First-principles data

formula; system; theory; remark; result
the reaction CH2CH2OH* + O* → CHCH2OH* + OH* on Ru(0001); -; r²SCAN+rVV10//rev-vdW-DF2; not checked against measurements; energy of reaction with all species adsorbed separately 0.51 eV
a-HfO2 with a surface OH coverage of 6.7 per nm²; reaction OH* + MeSO3H → O3SMe* + H2O (MeSO3H = methanesulfonic acid), 1.19 nm² cell; rev-vdW-DF2//r²SCAN+rVV10; "not checked against measurements; one patch of a glass that a learned potential made; other bonds change too"; "reaction energy between isolated reactants and isolated products 0.00 eV; by-product desorption energy 1.83 eV"
methylated amorphous SiO2 (a model of SiOCH), with 2.8 Si-CH3 and 1.4 OH per nm²; reaction OH* + iPrOH → OiPr* + H2O (iPrOH = isopropanol), 1.45 nm² cell; HSE06-D3(BJ)//r²SCAN+rVV10; "not checked against measurements; one patch of a glass that a learned potential made; the slab may have a lower form"; "ΔEr for forming the adsorbed products from the non-interacting reactants -0.57 eV; reaction energy between isolated reactants and isolated products -0.32 eV; by-product desorption energy 0.25 eV"
Si3H8* decomposition to SiH3SiH2SiH2* + H* over Ni/Si-terminated NiSi(111) with 2.6 atoms/nm² of predeposited silicon; 1.16 nm² cell; RPBE//rev-vdW-DF2; not checked against measurements; energy of reaction with all species adsorbed separately -0.80 eV